Calculated properties

When a (110)-oriented surface of Ge (H-passivated thin film, t = 10.1 Å) is calculated with MACE-MPA-0 (machine-learned potential), the surface energy referenced to the bulk and molecular H2 is 0.346 J m⁻². When a (110)-oriented surface of 3C-SiC (space group F-43m) (H-passivated thin film, t = 10.8 Å) is calculated with PBE+D3(BJ) (remark: doubtful: it includes the strain energy of another functional's geometry), the surface energy referenced to the bulk and molecular H2 is 0.194 J m⁻².